Computed values

At the HISS level, monoclinic Sr2CuAgZn (Cm) shows a DOS near EF (about ±0.4 eV) of 0.442 states/eV per atom and a ΔH_mix relative to Sr2Cu2Zn (Immm) and Sr2Ag2Zn (Immm) of 7.614 meV atom⁻¹.

At the PBEsol level, As substituting for Te (site 2 of 2) in CsKNa2Te2 (P4mm) (1 in 8) shows a M_tot per cell of 1 μ_B and a maximum spin magnetic moment on a single atom of 0.313 μ_B.

According to HSE06, hexagonal vanadium digermanide (P6_222) has a C33 of 397.6 GPa, a C44 of 120.2 GPa, a Voigt-Reuss-Hill Poisson ratio ν_VRH of 0.194, a longitudinal wave velocity of the polycrystalline aggregate of 6.492 km s⁻¹, a shear sound speed (polycrystalline) of 3.999 km s⁻¹ and a Debye temperature ΘD from the average sound velocity of 542.8 K.

According to r2SCAN, a (101) slab of Ta3B2 (approximately 9 Å thick, with V on the outermost Ta sites) has a DOS near EF (about ±0.2 eV) of 0.504 states/eV per atom.

According to PBEsol, tetragonal MnRh5In4(101) surface (P4/mmm) (9.3 Å thick film) has a DOS near EF (about ±0.2 eV) of 0.572 states/eV per atom, a spin polarization near EF of 9.71 % and a maximum spin magnetic moment on a single atom of 3.668 μ_B.

According to PBEsol, tetragonal LaRu2Sb2 (I4/mmm) (remark: without LO-TO splitting) has an ω_max(Γ) of 253 1/cm.

At the DD-RSH-CAM level, In on the Mn site (InMn) in trigonal Ca2MnO3 (P-3m1) (1/4 substitution) (remark: doubtful: the moment doesn't fit the electron count, so bands are partly filled on this k-mesh) shows a calculated largest energy gap near the Fermi level of 3.495 eV, a calculated HOMO-LUMO energy gap ΔEHL of 0.000 eV, a M_tot per cell of 14.5 μ_B and a maximum spin magnetic moment on a single atom of 4.679 μ_B.

At the r2SCAN level, a neutral vacancy on the Mo sublattice (VMo) in hexagonal MoNi3 (P6_3/mmc) (Ni-rich case, periodic cell with 24 atoms) shows a formation enthalpy of 1.07 eV.

At the HISS level, Te on the Se site (TeSe) in a sheet of MgPSe3 (1/24 substitution) shows an ionization potential of 6.80 eV.

At the B3LYP level, Sn2SiTeSe2S (Cm) (remark: doubtful: it includes the strain energy of another functional's geometry) shows a ΔH_mix relative to Sn2SiSe3S (Cm) and Sn2SiTe3S (Cm) of -7.046 meV atom⁻¹.

According to vdW-DF2, tetragonal Ru4Ir4Co(100) surface (I4/mmm) (8.0 Å thick film) has a DOS near EF (about ±0.2 eV) of 1.433 states/eV per atom, a spin polarization near EF of -5.51 % and a maximum spin magnetic moment on a single atom of 0.625 μ_B.

At the PBEsol level, the (010) surface of SrRhBi (P21/m) (11.3 Å film) shows a work function φ of 3.43 eV.

According to DD-RSH-CAM, a neutral Sn-on-Na antisite defect (SnNa) (site 2 of 2) in rhombohedral Na2CdSnCl6 (R3) (30 atoms/cell) (remark: doubtful) has a M_tot per cell of 1 μ_B.

At the HSE06 level, a (100) film of HfPd2Cu (about 8 Å thick ({110} on the underlying tetragonal axes)) shows a DOS near EF (about ±0.2 eV) of 0.596 states/eV per atom.

According to r2SCAN, a (100) slab of Ti2Pd2In (film thickness ~11 Å, plane indexed on the ordered lattice, Pt replacing the outermost Pd atoms) (remark: doubtful: the cells may be in different spin or electronic states, so their differences needn't come from the stated change) has a DOS near EF (about ±0.2 eV) of 0.706 states/eV per atom.

According to MACE-MPA-0 (machine-learned potential), a neutral vacancy on the Ca sublattice (VCa) in tetragonal Ca2Rh3AlSi4 (P-4m2) (30-atom supercell, referenced to the pure elements) has a formation enthalpy of 3.16 eV.